DFT results

hexagonal PrNi₅ in P6/mmm, No. 191, +2.4% isotropic strain within the (0001) plane by GGA-PBEsol (remark: doubtful) → spin polarisation in the vicinity of the Fermi level 81.67 %, largest local magnetic moment (spin contribution) 1.750 μ_B, elastic strain energy -32.87 meV atom⁻¹
trigonal TiNb₃S₄Se₄ in P3m1, No. 156, under an applied pressure of 4.5 GPa by r2SCAN+D3(BJ) → spin polarisation in the vicinity of the Fermi level -31.10 %, largest local magnetic moment (spin contribution) 0.510 μ_B